DFT results

When SrCaHfPbO6 in F-43m is calculated with PW91 (remark: doubtful: it includes the strain energy of another functional's geometry), the formation energy from the elements is -2.46 eV/atom. When ordered Nb0.5Ta0.5Co2 in F-43m is calculated with SevenNet-0 (machine-learned potential), the formation energy from the elements is -0.22 eV/atom.